Simulation summary

- LaAg8Zn4 (space group No. 139), Mg_{Ag} (12-fold site), 12.5% Mg doping: DFT-LDA D(E) averaged from about 0.4 eV below to about 0.4 eV above EF 0.407 states/eV per atom